Calculated properties

[r²SCAN] La₃AsS₃ in R3c, rhombohedral: density = 5.59 g/cm³, energy above competing phases = 3 meV/atom, cohesive energy = 5.68 eV/atom
[r2SCAN+rVV10] YbAu2 in I4/mmm: density = 15.42 g/cm³, energy above competing phases = -35 meV/atom, cohesive energy = 4.11 eV/atom, states at Fermi level = 1.52 per eV per atom
[r2SCAN+rVV10] indium trifluoride (InF₃) in R3̄c, rhombohedral: density = 5.11 g/cm³, energy above competing phases = 9 meV/atom, cohesive energy = 4.16 eV/atom [expt.: density 4.39 g/cm³ (hexagonal, 298 K), cohesive energy 4.31 eV per atom (heats of formation)]
[r2SCAN+rVV10] potassium lutetium tin oxide KLuSnO₄ in Pnma, orthorhombic: density = 6.92 g/cm³, energy above competing phases = 9 meV/atom, cohesive energy = 5.54 eV/atom
[r²SCAN] lutetium scandium gallium oxide Lu₅ScGa₁₀O₂₄ in I4₁22, tetragonal: density = 7.43 g/cm³, energy above competing phases = 9 meV/atom, cohesive energy = 5.83 eV/atom
[r²SCAN] Na₅C₂H₃Cl₅ in P2/m, monoclinic, treated as non-magnetic: density = 2.04 g/cm³, cohesive energy = 3.70 eV/atom
[r²SCAN] intermetallic CaNi₄Ga₂ in P4₂/mnm, tetragonal: density = 7.01 g/cm³, energy above competing phases = 54 meV/atom, cohesive energy = 4.11 eV/atom, states at Fermi level = 0.58 per eV per atom
[r²SCAN] Sc2TeO6 in P321: density = 4.90 g/cm³, energy above competing phases = -79 meV/atom, cohesive energy = 5.73 eV/atom